Simulation summary

HSE06 on r2SCAN geometries predicts that interstitial H at the Ga core of the 90° Shockley partial in GaAs (F-43m) (Burgers vector 1/6⟨112⟩, line along ⟨110⟩, glide plane (111), core structure: glide set, with the double-period reconstruction, one defect per 16.0 Å of line) (remark: the same calculation in r2SCAN missed its lab check in Si; includes the potential of a charged line, which depends on the cell) has an Eb to the dislocation (q = +1, Eb > 0 attractive) of 1.56 eV.